Calculated properties

Task: estimate the r2SCAN result for the Nb$_3$Pt/amorphous HfO$_2$ interface (remark: a learned potential made the glass).
Answer: work function of the separated electrode 3.895 eV and work of adhesion W$_{ad}$ for rigid separation 2.953 J/m^2